{"formula": "FeRh4Si2", "sg": "R-3m", "case": "(10-11) surface, 10.4 Å film", "xc": "rMS-RPBEl", "work function [eV]": 4.29}
{"formula": "Zr2IrPt3Si4", "sg": "P-4m2", "case": "neutral Ir-on-Zr antisite, 40-atom cell, from the pure elements", "xc": "SevenNet-l3i5 (machine-learned potential)", "defect formation energy [eV]": 2.95}
{"formula": "CaLa2Ag6 intermetallic", "sg": "P6/mmm", "case": "neutral Ag monovacancy, calculated in a cell of 27 atoms", "xc": "MS0", "density of states within about 0.4 eV of the Fermi level [states/eV per atom]": 0.645}
{"formula": "K2TeI4", "sg": "I4/mmm", "case": "neutral K vacancy, 28-atom cell, from the pure elements", "xc": "PBEsol+D3", "defect formation energy [eV]": 3.76}
{"formula": "cesium beryllium fluoride CsBeF3", "sg": "P212121", "xc": "PBEsol", "energy of formation [eV/atom]": -3.15}
{"formula": "TaGa2Al intermetallic", "sg": "I4/mmm", "case": "(100) slab, d_slab = 7.6 Å", "xc": "HSE06", "work function [eV]": 4.33}
{"formula": "Ti3MnPd4", "sg": "P4/mmm", "xc": "PBEsol", "density of states within about 0.4 eV of the Fermi level [states/eV per atom]": 0.692}
{"formula": "W3CoNiAl3 intermetallic", "sg": "P-62c", "xc": "r2SCAN", "energy of formation [eV/atom]": 0.08}
{"formula": "lanthanum zinc vanadium oxide La2ZnVO6", "sg": "R-3", "case": "(11-20) slab, d_slab = 5.6 Å", "xc": "PBEsol", "ionization energy [eV]": 3.27}
{"formula": "Bi2Se3O10", "sg": "C2/c", "case": "As substituting for O (site 4 of 5), 1 in 20", "xc": "N12", "theoretical gap between filled and empty levels [eV]": 0.591}
{"formula": "barium yttrium bismuth sulfide Ba2Y2Bi2S", "sg": "I4/mmm", "case": "(100) slab, d_slab = 7.7 Å", "xc": "r2SCAN", "mean distance to the nearest neighbour [Å]": 2.976, "distance between the film's outermost nuclei [Å]": 5.607, "shortest distance between two atoms [Å]": 2.611}
{"formula": "C2 P1 Sn1 Ti4", "sg": "P-6m2", "case": "substitutional Ta impurity at the Ti site (site 2 of 2), 1 in every 16 substituted", "xc": "r2SCAN", "density of states within about 0.4 eV of the Fermi level [states/eV per atom]": 0.344}
{"formula": "V5W2Cr intermetallic", "sg": "I4/mmm", "case": "(100) slab, d_slab = 10.6 Å", "xc": "HISS", "remark": "doubtful: it includes the strain energy of another functional's geometry", "surface energy [J/m2]": 3.22}
{"formula": "HfTaNb2S8", "sg": "C2/m", "case": "sheet, 2 layers", "xc": "HSE06+D3(BJ)", "density of states within about 0.2 eV of the Fermi level [states/eV per atom]": 0.267}
{"formula": "I3 Nb1 Te1", "sg": "P2/c", "case": "2D sheet, 1-layer slab", "xc": "vdW-DF3-opt1", "theoretical smallest direct gap [eV]": 0.638}
{"formula": "I1 O6 Rh1 Sr1", "sg": "P312", "xc": "MACE-MPA-0 (machine-learned potential)", "energy of formation [eV/atom]": -1.38}
{"formula": "LaYRuCu", "sg": "F-43m", "case": "(110) surface, 12.2 Å film", "xc": "r2SCAN", "theoretical band gap [eV]": 0.00}
{"formula": "Rb2SiS3", "sg": "C2/m", "case": "K substituting for Rb (5-fold site), 1 in 12", "xc": "HSE06", "remark": "doubtful: it includes the strain energy of another functional's geometry", "substitution energy [eV]": 0.05}
{"formula": "Ca2 Ge1 Rh1 Sn1", "sg": "C2/m", "case": "neutral Rh monovacancy, calculated in a cell of 30 atoms", "xc": "mBEEF", "density of states within about 0.4 eV of the Fermi level [states/eV per atom]": 0.465}
{"formula": "Al1 As2 In3 Sb2", "sg": "P1", "case": "neutral Sb monovacancy (next to 1 Al and 3 In), calculated in a cell of 32 atoms", "xc": "HSE06", "theoretical widest gap near the Fermi level [eV]": 0.239, "theoretical gap between filled and empty levels [eV]": 0.239, "net spin moment of the cell [μB]": 0.999, "largest spin moment on one atom [μB]": 0.207}
{"formula": "MnFeCo4Ni8 intermetallic", "sg": "Cm", "xc": "PET-OMat-S (machine-learned potential)", "transverse speed of sound in a polycrystal [km/s]": 3.212, "elastic Debye temperature [K]": 479.6}
{"formula": "hafnium tantalum nitride HfTaN", "sg": "P4/nmm", "xc": "PBEsol", "remark": "without LO-TO splitting", "top optical phonon [cm-1]": 574}
{"formula": "LaY2Cu2Al7 intermetallic", "sg": "C2/m", "case": "neutral interstitial Cu, 36-atom supercell, referenced to the pure elements", "xc": "PET-OMat-S (machine-learned potential)", "defect formation energy [eV]": 2.22}
{"formula": "tantalum molybdenum rhenium selenide TaMoReSe6", "sg": "Cm", "xc": "r²SCAN+rVV10", "theoretical smallest direct gap [eV]": 1.044}